First-principles data

Calculations on the (112) surface of Mn3Ir in I4/mmm with DFT (r2SCAN) yield a surface formation energy of 2.0 J/m2.

With r²SCAN+rVV10, we obtain for NiRuTaTe2 in Pnma a magnetic moment of 0.0 Bohr magnetons per atom.